According to rev-vdW-DF2, MoNbSSe3 in P3m1 has a density of states within about 0.2 eV of the Fermi level of 0.464 states/eV per atom. At the DFT-PBE level, an isolated sheet of VWS2Se2 shows a density of states within about 0.2 eV of the Fermi level of 0.349 states/eV per atom, a spin polarisation near the Fermi level of 5.91 % and a largest spin moment on one atom of 0.478 μB.